First-principles data

[LAK on r2SCAN geometries] amorphous-phase InGaZnO4, Zn atom (bonded to 4 O; 2.76 Å from the defect) at interstitial H (charge +1; as a hydroxyl; nearest metals Zn at 2.3 Å, In at 2.5 Å, Zn at 2.6 Å, Ga at 2.6 Å and Zn at 2.8 Å) (remark: such values missed their lab check; a learned potential made the glass; the sign means little, as η is near 1): ⁶⁷Zn quadrupolar coupling constant C_Q = -18.7 MHz
[r2SCAN meta-GGA] Cu (Fm-3m), self-supporting film (orientation (111), thickness 4.95 nm), 24-atomic-layer-thick film (remark: this method missed its lab check on elements' work functions): electron work function = 4.83 eV
[r2SCAN meta-GGA] Al2O3 (R-3c), corundum structure, uniaxial tension along [10-10], all other stress components relaxed: lateral strain in the [-12-10] direction at 1% elongation = -0.3 %, lateral strain in the [-12-10] direction at 2.5% elongation = -0.7 %, lateral strain in the [-12-10] direction at 5% elongation = -1.5 %, lateral strain in the [-12-10] direction at 7.5% elongation = -2.4 %, lateral strain in the [-12-10] direction at 8.8% elongation = -2.9 %, lateral strain in the [-12-10] direction at 10% elongation = -3.4 %
[transition-state theory on r2SCAN+rVV10] amorphous Si3N4, surface groups: 4.3 NH2/nm² + 4.3 NH/nm², reaction NH2* + EtSH → SEt* + NH3 (EtSH = ethanethiol), at a gas pressure of 10 Pa, in a 1.16 nm² simulation cell (remark: this method missed its lab check on sticking probabilities; its edge-sharing tetrahedra may be unusually reactive; one patch of a glass that a learned potential made; the slab has a lower form): log₁₀ of the net reaction rate per surface site (s⁻¹) at 150 °C, side reactions ignored = -7.3, log₁₀ of the net reaction rate per surface site (s⁻¹) at 250 °C, side reactions ignored = -6.0, log₁₀ of the net reaction rate per surface site (s⁻¹) at 350 °C, side reactions ignored = -5.1, log₁₀ of the net reaction rate per surface site (s⁻¹) at 450 °C, side reactions ignored = -4.5
[optB88-vdW//r2SCAN+rVV10] amorphous SiO2 with 4.1 OH/nm², reaction [C6H4N3]* + MoO2Cl2 → Cl* + [C6H4N3]MoO2Cl at a full inhibitor layer of benzotriazole (bound by benzotriazole + OH* → C6H4N3* + H2O; 2.1 per nm²), slab cell with a surface area of 1.45 nm² (remark: not checked against measurements; an unconfirmed saddle; one patch of a glass that a learned potential made; the slab has a lower form): ETS relative to the separated reactants = 0.20 eV, ΔE‡ (from the adsorbed state) = 1.34 eV
[optB88-vdW//r2SCAN+rVV10] amorphous Ta2O5 with 4.7 OH/nm², reaction O-H* + Hf(OiPr)4 → O-Hf(OiPr)3* + iPrOH (Hf(OiPr)4 = tetraisopropoxohafnium), slab cell with a surface area of 1.27 nm² (remark: not checked against measurements; one patch of a glass that a learned potential made; the path is probably at a poor site; the slab has a lower form): ΔEr for forming the adsorbed products from the non-interacting reactants = -2.33 eV, reaction energy from the separated reactants to the separated products = -1.65 eV, overall energy change from isolated reactants to isolated products (with annealing of the surface) = -2.30 eV, E_des of the gaseous product = 0.68 eV
[RPBE] one Ru adatom on strained Ir(111) (εxx = εyy = +1.5%) (remark: the same calculation in r2SCAN+rVV10 missed its lab check on metal adatoms; functionals disagree on its spin): energy of adsorption from the free atom (negative for stable adsorption) = -4.508 eV
[r2SCAN+rVV10] initially unpassivated palladium (110) surface with chlorine adsorbed to an areal density of 18.7 atoms/nm², removal of one surface atom as Pd(g), A = 0.86 nm² per surface cell (remark: not checked against measurements; a rebuilt layer, which a real surface needn't reach; an upper bound; its electronic state is in doubt; r2SCAN+rVV10's magnetism here may be an artefact): removal energy of the most easily removed site found, with surface species providing any ligands = 4.35 eV